Experiment gives unstrained MnNiO3 (R-3) an ordered moment of 2.2 μB (for Mn, neutron diffraction). At the PBE+U level, ilmenite-type MnNiO3 (space group R-3) (-2.4% biaxial strain in the (11-20) plane) shows a largest atomic spin magnetic moment of 2.890 Bohr magnetons.
At the HSE06 level, Sb2FeGaO6 (space group No. 146) (-3% biaxial strain parallel to (0001)) shows a largest atomic spin magnetic moment of 4.170 Bohr magnetons.